First-principles data

Q: What does mTASK give for orthorhombic ZrTa5C6(010) (Cmmm) (13.4 Å thick layer)?
A: The computed band gap Eg is 0.00 eV.

Q: What does DFT (PBEsol) give for tetragonal FeIr2Ni(100) (I-4m2) (3.6 Å thick layer)?
A: The computed band gap Eg is 0.00 eV.

Task: estimate the hybrid DFT (HSE06) result for the (100) surface of SrMg2Ir2 (I4/mmm) (6.5 Å film).
Answer: computed band gap Eg 0.00 eV

Task: estimate the DFT (LDA) result for trigonal Na2LiCoH6(11-20) (P-3m1) (10.0 Å thick layer).
Answer: computed band gap Eg 1.14 eV